First-principles data

## bare amorphous InGaZnO$_4$ substrate, O atom (in C5HF6O2; bonded to C, and to In of the surface) of reacted hexafluoroacetylacetone (enol) (split into C5HF6O2 (on In and Zn) and H (on O)), coverage 0.86 per nm²
PBEsol ΔSCF on r2SCAN+rVV10 geometries results
remark: not checked against measurements; one small patch, and a learned potential made the glass; other products may be lower
core-level O 1s binding-energy shift (relative to O bonded to C in gaseous Hhfac): -0.85 eV

## alpha-quartz SiO$_2$, O vacancy defect (Vac$_\text{O}$), charge +2, atom: O with 3 Si at 1.77 to 1.81 Å, 1.8 Å from the defect
r2SCAN ΔSCF results
remark: such values missed their lab check
change in oxygen 1s binding energy from its perfect-crystal value: 3.58 eV
initial-state O 1s binding-energy shift with respect to the pristine crystal: 3.96 eV
ΔE$_B$(O 1s) due to final-state effects (vs. the pristine host): -0.38 eV